First-principles data

When hexagonal LiPd(10-11)/orthorhombic KO(111) is calculated with r2SCAN+rVV10 with HSE06 band edges (remark: this method failed a lab check: a barrier's change between two metals on one substrate), the n-SBH is 2.95 eV and the p-SBH is 1.29 eV.